First-principles data

Cu(111) clean surface, reaction SiH2Cl* → SiH2* + Cl* (further dissociation; following SiH2Cl2 → SiH2Cl* + Cl*; the grafted Si is bonded to three Cu of the surface), slab model with a 0.88 nm² lateral cell by r2SCAN+rVV10 → transition-state Bader charge of the reacting Cu atom 0.14 e, transition-state Bader charge of the reacting Si atom 1.56 e, transition-state Bader charge of the reacting Cl atom -0.57 e